Calculated properties

Compound  Symmetry  Case  Theory  Remark  Result  experiment
AuH₄WNS₄  I4̄  -  vdW-DF2  -  lowest optical phonon at the zone centre (negative if imaginary) -197.1 cm⁻¹  -
pyrite-type SiO₂  -  -  PET-OMAD-S (machine-learned potential)  -  lowest optical phonon at the zone centre (negative if imaginary) 324.4 cm⁻¹  -
MgAgP  P4/nmm  -  DFT (PBEsol)  -  lowest optical phonon at the zone centre (negative if imaginary) 64.91 cm⁻¹  -
BaLaF5  C2/c  -  hybrid DFT (HSE06)  -  lowest optical phonon at the zone centre (negative if imaginary) 11.54 cm⁻¹  -
kotulskite (PdTe)  P6₃/mmc  +1% equibiaxial strain in (0001), other strain components zero  N12  -  lowest optical phonon at the zone centre (negative if imaginary) 70.47 cm⁻¹  -
w-BN  -  sheared by +3.38% between the [11̄00] and [112̄0] axes  DFT (r2SCAN)  -  lowest optical phonon at the zone centre (negative if imaginary) 485.6 cm⁻¹; mean electronic relative permittivity 4.466; long-wavelength refractive index (mean over directions) 2.113  unstrained BN (phase not stated): electronic permittivity 4.5, refractive index 2.117 (at 589 nm, 4-coordinate polymorph)
AlGaAsSb  P3m1  at a pressure of 8 GPa  DFT (PBEsol)  -  lowest optical phonon at the zone centre (negative if imaginary) 28.40 cm⁻¹; mean lattice thermal conductivity at 300 K 12.71 W/(m K); lattice thermal conductivity across the c axis at 300 K 13.80 W/(m K); lattice thermal conductivity along the c axis at 300 K 10.51 W/(m K); mean lattice thermal conductivity at 300 K with a single isotope of each element 12.79 W/(m K)  -
In2Ga3SbAs4  R3m  -  DFT (PBEsol)  -  lowest optical phonon at the zone centre (negative if imaginary) 28.55 cm⁻¹  -
MgHfO3  C2/m  -  DFT (r2SCAN)  -  lowest optical phonon at the zone centre (negative if imaginary) 63.63 cm⁻¹; mean electronic relative permittivity 3.602; long-wavelength refractive index (mean over directions) 1.898  -
scheelite ZrGeO₄  -  (001) in-plane biaxial strain of -1.5%  hybrid DFT (HSE06)  -  lowest optical phonon at the zone centre (negative if imaginary) 169.0 cm⁻¹  -
Pt₂W  Immm  at a pressure of 12 GPa  HISS  -  lowest optical phonon at the zone centre (negative if imaginary) 126.4 cm⁻¹  -
RuTi₅  Cmmm  -  HISS  -  lowest optical phonon at the zone centre (negative if imaginary) 119.6 cm⁻¹  -
TaHf₃As  Pm3̄m  -  DFT (PBEsol)  -  lowest optical phonon at the zone centre (negative if imaginary) -74.80 cm⁻¹  -
GaAgCa₂Te₄  I4̄2m  -  DFT (r2SCAN)  -  lowest optical phonon at the zone centre (negative if imaginary) 29.44 cm⁻¹  -
GaPdZrLi  F4̄3m  -  DFT (LDA)  -  lowest optical phonon at the zone centre (negative if imaginary) 170.7 cm⁻¹  -
MgCN₂  R3̄m  sheared by +1.5% between the [112̄0] and [11̄00] axes  DFT (PBEsol)  -  lowest optical phonon at the zone centre (negative if imaginary) 251.8 cm⁻¹; mean electronic relative permittivity 3.420; long-wavelength refractive index (mean over directions) 1.849  -
AuLaGe₂  R3̄m  -  PET-OMat-S (machine-learned potential)  -  lowest optical phonon at the zone centre (negative if imaginary) 89.35 cm⁻¹  -
CrTa₅  C2/m  ε_[001] = +1%, uniaxial  DFT (r2SCAN)  -  lowest optical phonon at the zone centre (negative if imaginary) 99.29 cm⁻¹  -
GaIn₄As₃Sb₂  R3m  at a pressure of 3 GPa  N12  -  lowest optical phonon at the zone centre (negative if imaginary) 24.88 cm⁻¹  -
stannite-type CdCu₂SiTe₄  -  (001) in-plane biaxial strain of +1.5%  B3LYP+SOC  -  lowest optical phonon at the zone centre (negative if imaginary) 47.97 cm⁻¹  -
KSe  P6₃/mmc  at the lattice parameters of KTe  PET-OMat-S (machine-learned potential)  -  lowest optical phonon at the zone centre (negative if imaginary) 23.50 cm⁻¹  -
AgAu2PS4  I-42m  -  PET-OMat-S+D3(BJ) (machine-learned potential)  -  lowest optical phonon at the zone centre (negative if imaginary) -36.51 cm⁻¹  -
KClF₆  R3̄  [112̄0] axis strained by +2.25%, remaining dimensions unchanged  DFT (r2SCAN)  -  lowest optical phonon at the zone centre (negative if imaginary) 55.50 cm⁻¹; mean electronic relative permittivity 2.439; long-wavelength refractive index (mean over directions) 1.562  -
PbSc₃  P6₃/mmc  -  DFT (PBEsol)  -  lowest optical phonon at the zone centre (negative if imaginary) 74.57 cm⁻¹  -
ScIr2CuB2  Cmmm  -  hybrid DFT (HSE06)  -  lowest optical phonon at the zone centre (negative if imaginary) 42.25 cm⁻¹  -
HfZnLa₂O₆  R3̄  -  DFT (r2SCAN)  -  lowest optical phonon at the zone centre (negative if imaginary) -45.15 cm⁻¹; mean electronic relative permittivity 4.622; long-wavelength refractive index (mean over directions) 2.150; birefringence (extraordinary less ordinary index) -0.107  -
Fe6AlGaSi4  I4/mmm  +3% uniaxial strain along [001], other dimensions held  DFT (r2SCAN)  -  lowest optical phonon at the zone centre (negative if imaginary) 138.4 cm⁻¹  -
In4AsP3  Pm-3m  +2% uniaxial strain along [110], other dimensions held  DFT (PBEsol)  -  lowest optical phonon at the zone centre (negative if imaginary) 35.18 cm⁻¹  -
HgPbBaO₂Br₂  Cm  -  SevenNet-l3i5 (machine-learned potential)  -  lowest optical phonon at the zone centre (negative if imaginary) 38.25 cm⁻¹  -
Al₅P₃Sb₂  R3m  -  DFT (PBEsol)  doubtful: differences from other cells or methods may come from unequal k-meshes, smearings or other settings  lowest optical phonon at the zone centre (negative if imaginary) 39.15 cm⁻¹  -
In₂AuAgS₄  I4̄  -  GAM  -  lowest optical phonon at the zone centre (negative if imaginary) -36.51 cm⁻¹  -
Ga₂PdPtTi₂  P6̄m2  at a pressure of 12 GPa  DFT (PBEsol)  -  lowest optical phonon at the zone centre (negative if imaginary) 66.96 cm⁻¹  -